rev-vdW-DF2 gives the reaction Mo((CH3)3CNH)((CH3)3CN)(NH3)* → Mo((CH3)3CNH2)((CH3)3CN)(NH2)* on Mo/N-terminated β-Mo2N(001) (remark: the program warned about an electronic state; further bonds break past the saddle) a N-H distance in the transition state (breaking bond) of 1.38 Å, a N-H distance in the transition state (forming bond) of 1.26 Å, a magnitude of the transition state's imaginary frequency (rigid slab) of 1181 cm-1, a net Bader charge on the adsorbate in the transition state of -0.47 e and a zero-point correction to the forward barrier of -0.16 eV.
r2SCAN+rVV10 predicts that the band of the bend of SiH bonded to Ge and two Si (mixed with the bend of SiH bonded to three Si; 2 modes per cell) at the reacting site after the step Cl* + H* → HCl(g) (at two bonded surface atoms (Si-Cl and Ge-H)) on otherwise H-terminated Si(110) (1.3 nm² cell) (remark: the product may have lower forms) has a harmonic wavenumber (intensity-weighted mean) of 615 cm-1 and a harmonic wavenumber with D in place of H of 455 cm-1.